compound  symmetry  system  theory  result
La5CSe4  I4  -  r2SCAN meta-GGA  unit cell dimension a 9.484 Å; cell length c 6.049 Å; volumetric mass density 6.242 g/cm^3; mean nearest-neighbour (NN) spacing 2.826 Å
Hf1 O4 Sn1  No. 115  at 9 GPa  HSE06 hybrid DFT  theoretical direct gap Eg,dir 3.748 eV
Fe1 P1 Pd1  No. 129  -  PBEsol+DMFT  largest persistent d-electron local moment in the paramagnet 0.579 Bohr magnetons; largest unscreened (instantaneous) d-shell local moment 1.758 Bohr magnetons; mass enhancement m*/m 1.589
SrCaMg2Ag4  Pmm2  +1.2% biaxial strain in the (010) plane  r2SCAN meta-GGA  theoretical energy band gap 0.00 eV